DFT results

MgCd5Ga2 [Amm2]; DFT-LDA (remark: doubtful: it includes the strain energy of another functional's geometry); energy of mixing from Mg3Ga and Cd3Ga in the Cmcm structure: -28.36 meV/atom